[transition-state theory on r2SCAN+rVV10] isolated Pt adatom at a close-packed step edge of Cu(100) (remark: this method missed its lab check on barriers): rate per path of hopping along the step's foot (25 °C) = 5700 s⁻¹, rate per path of hopping along the step's foot (100 °C) = 320000 s⁻¹, rate per path of hopping along the step's foot (250 °C) = 3e+07 s⁻¹, rate per path of hopping along the step's foot (400 °C) = 3.8e+08 s⁻¹
[transition-state theory on RPBE with r2SCAN+rVV10's prefactor] isolated W adatom at a close-packed step edge of Mo(110) (remark: the same calculation in r2SCAN+rVV10 missed its lab check on barriers): rate per path of hopping along the step's foot (25 °C) = 2.6 s⁻¹, rate per path of hopping along the step's foot (100 °C) = 660 s⁻¹, rate per path of hopping along the step's foot (250 °C) = 360000 s⁻¹, rate per path of hopping along the step's foot (400 °C) = 1.2e+07 s⁻¹